DFT results

## CB4Cl6O [R3m]
r2SCAN+D3(BJ) results
remark: doubtful: two programs disagree under rVV10
shortest center-to-vertex distance in the C coordination polyhedron: 1.129 angstrom
longest C–X distance (X = first-shell neighbor): 1.129 angstrom

## monoclinic CN2VW2 [C2]
r²SCAN results
shortest center-to-vertex distance in the C coordination polyhedron: 2.138 angstrom
longest C–X distance (X = first-shell neighbor): 2.169 angstrom